First-principles data

formula & symmetry & method & formation energy [eV per atom] \\
\hline
BiSc$_{2}$F$_{9}$ & #65 & DFT (PBEsol) & -3.4 \\